Calculated properties

With r2SCAN, we obtain for the (100) ThAu2Si2 surface (I4/mmm, tetragonal) (t_film = 8.6 Å) a surface energy per unit area of 1.2 J m⁻².
With MACE-MPA-0 (machine-learned potential), we obtain for the (110) MgYPdAg surface (F-43m, cubic) (t_film = 12.0 Å) a surface energy per unit area of 0.8 J m⁻².
With PBEsol, we obtain for the (11-20) Ti4SnN2O surface (P-6m2, hexagonal) (t_film = 7.6 Å) a surface energy per unit area of 2.0 J m⁻².
With PET-OMat-S (machine-learned potential), we obtain for the (11-20) Mn2ZnO6 surface (P-31m, trigonal) (t_film = 9.6 Å) a surface energy per unit area of 1.0 J m⁻².
Calculations on the (100) BaVN3 surface (Cmcm, orthorhombic) (t_film = 4.2 Å) with MS0 (remark: doubtful: it includes the strain energy of another functional's geometry) yield a surface energy per unit area of 1.3 J m⁻².
Calculations on the (110) surface of LiGaO2 (I-42d) (9.5 Å film) with r²SCAN+D3(BJ)-ATM yield a surface energy per unit area of 1.6 J m⁻².
Calculations on the (10-10) surface of Ti3Co2Au3 (P-62m) (5.9 Å film) with vdW-DF3-opt2 (remark: doubtful: it includes the strain energy of another functional's geometry) yield a surface energy per unit area of 2.5 J m⁻².
Calculations on the (110) surface of BaCa3Se4 (P4/mmm) (9.2 Å film) with r2SCAN yield a surface energy per unit area of 0.3 J m⁻².
Calculations on the (001) Ti2Ga surface (Cmcm, orthorhombic) (t_film = 11.3 Å) with mBEEF (remark: doubtful: it includes the strain energy of another functional's geometry) yield a surface energy per unit area of 1.9 J m⁻².
With r²SCAN-L, we obtain for the (11-20) VCo2Si3 surface (R3m, rhombohedral) (t_film = 7.5 Å) (remark: doubtful: it includes the strain energy of another functional's geometry) a surface energy per unit area of 2.1 J m⁻².
With MACE-MPA-0 (machine-learned potential), we obtain for the (101) PtGaSi surface (P4/nmm, tetragonal) (t_film = 10.1 Å) a surface energy per unit area of 0.8 J m⁻².
With r2SCAN, we obtain for the (100) YZrBi surface (I4/mmm, tetragonal) (t_film = 8.5 Å) a surface energy per unit area of 1.3 J m⁻².
Calculations on the (100) La2PtPd2 surface (Immm, orthorhombic) (t_film = 12.4 Å) with PBEsol yield a surface energy per unit area of 1.3 J m⁻².
Calculations on the (11-20) MgTiN2 surface (R-3m, rhombohedral) (t_film = 7.5 Å) with PBEsol yield a surface energy per unit area of 2.7 J m⁻².
With HSE06, we obtain for the (100) SrPdAuSi2 surface (I-4m2, tetragonal) (t_film = 4.3 Å) (remark: doubtful: it includes the strain energy of another functional's geometry) a surface energy per unit area of 0.9 J m⁻².
With SOGGA, we obtain for the (100) CsHg2InSe4 surface (I222, orthorhombic) (t_film = 13.7 Å) (remark: doubtful: it includes the strain energy of another functional's geometry) a surface energy per unit area of 0.3 J m⁻².
Calculations on the (10-10) Zr3Au3Cu2 surface (P-62m, hexagonal) (t_film = 17.8 Å) with r²SCAN+D3(BJ)-ATM yield a surface energy per unit area of 1.9 J m⁻².
Calculations on the (10-11) Ti2V2W3 surface (R-3m, rhombohedral) (t_film = 7.5 Å) with HSE06 (remark: doubtful: it includes the strain energy of another functional's geometry) yield a surface energy per unit area of 2.3 J m⁻².
Calculations on the (100) Ti2MoAl3 surface (Cmmm, orthorhombic) (t_film = 4.1 Å) with HSE06 (remark: doubtful: it includes the strain energy of another functional's geometry) yield a surface energy per unit area of 1.8 J m⁻².
Calculations on the (11-20) BaIr surface (R-3m, rhombohedral) (t_film = 8.7 Å) with r2SCAN (remark: doubtful) yield a surface energy per unit area of 0.7 J m⁻².
With r2SCAN, we obtain for the (11-20) Co3Cu2Al2 surface (R3m, rhombohedral) (t_film = 3.9 Å) a surface energy per unit area of 1.7 J m⁻².
Calculations on the (110) Mg3RhCu2 surface (P4/mmm, tetragonal) (t_film = 4.4 Å) with rev-vdW-DF2 (remark: doubtful: it includes the strain energy of another functional's geometry) yield a surface energy per unit area of 1.1 J m⁻².
Calculations on the (001) surface of TiNbSi4 (C2/m) (21.5 Å film) with SCAN+rVV10 (remark: doubtful: it includes the strain energy of another functional's geometry) yield a surface energy per unit area of 1.8 J m⁻².
With r²SCAN+rVV10, we obtain for the (100) ThOsSi3 surface (I4mm, tetragonal) (t_film = 12.6 Å) (remark: doubtful: it includes the strain energy of another functional's geometry) a surface energy per unit area of 1.8 J m⁻².